[r2SCAN] AlGaO₄Si [R3c]: formation energy = -2.60 eV/atom
[r²SCAN+rVV10] Cs₃NbTe₄ [Pnma]: formation energy = -1.06 eV/atom
[r2SCAN] Ir₂O₈Sr₃ [P6̄]: formation energy = -1.98 eV/atom
[HSEsol] O₃W [P2₁/c]: formation energy = -2.17 eV/atom; vs lab value: O3W (yellow, P21/c): formation enthalpy -840 kJ/mol (298 K)
[r2SCAN] NaB12 [I-42m]: formation energy = 0.05 eV/atom
[LDA] AlOs₃Sc₂ [P6₃/mmc]: formation energy = -0.44 eV/atom
[r²SCANh] Ba2HgMoO6 [I4/m]: formation energy = -2.27 eV/atom
[r²SCAN+rVV10] AsBiTe₃ [R3m]: formation energy = -0.11 eV/atom
[r²SCAN+rVV10] C₂H₄B₇N₇ [Pm]: formation energy = -1.04 eV/atom
[r²SCAN+rVV10] CoK₂O₈RbV₂ [P3̄m1], NM calculation: formation energy = -2.30 eV/atom
[HSE06] AlLiSb₂Zn [P4̄m2]: formation energy = -0.34 eV/atom
[r²SCAN+rVV10] AsO₆Sb₃ [Pc]: formation energy = -1.39 eV/atom
[r²SCAN+U] Ag₂GeNiO₄ [P2/m]: formation energy = -1.17 eV/atom
[r²SCANh] orthorhombic BaO₃Ti: formation energy = -3.43 eV/atom; vs lab value: BaO3Ti (P4mm): formation enthalpy -1659.8 kJ/mol (298 K)
[r²SCAN+rVV10] As₂CdMgZn [I4₁/acd]: formation energy = -0.37 eV/atom
[rev-vdW-DF2] HIOSn [P2₁/m]: formation energy = -0.90 eV/atom
[r2SCAN] Fe₃ReV₆ [R3̄m]: formation energy = -0.14 eV/atom
[r²SCAN+U] Tl2VO3 [Pnma]: formation energy = -1.68 eV/atom
[r²SCAN+rVV10] Br₆H₈Mg₂O₈Zn₃ [P1̄]: formation energy = -1.28 eV/atom
[r²SCAN+U] AlFe₂O₁₂Sb₃ [Cmmm]: formation energy = -1.92 eV/atom
[r²SCAN+rVV10] Na₃O₁₈Sb₃Te₂W [P321]: formation energy = -1.69 eV/atom
[PBEsol] Cs₂Pd [Fm3̄m]: formation energy = 0.14 eV/atom
[r²SCAN+U] B₆Mn₄O₁₃ [I4̄3m]: formation energy = -2.49 eV/atom
[r2SCAN] Sc15Ru20In4Ga [P1]: formation energy = -0.49 eV/atom
[r²SCAN+rVV10] O₂S₈Zr₅ [C2/m]: formation energy = -2.17 eV/atom
[r2SCAN] GeNNa [P6₃mc]: formation energy = -0.18 eV/atom
[r2SCAN] AuGaO2 [P63/mmc]: formation energy = -1.33 eV/atom
[r2SCAN] TlPbZrNbO6 [R3m]: formation energy = -2.50 eV/atom
[r2SCAN] Co₃Fe₄ [I4/mmm]: formation energy = -0.20 eV/atom
[r2SCAN] ZnAlGeN3 [I-42d]: formation energy = -0.75 eV/atom
[HSE06] Al₂MgN₄Si [Pmn2₁]: formation energy = -1.38 eV/atom
[PBEsol] HfNTa [P4/nmm]: formation energy = -1.22 eV/atom